Computed values

BaCa2As2 [P-3m1] (at 600 K) was studied in r²SCAN+rVV10, where its lattice thermal conductivity (a) equals 1.7 W/(m K), its lattice thermal conductivity (b) equals 1.7 W/(m K) and its lattice thermal conductivity (c) equals 1.5 W/(m K).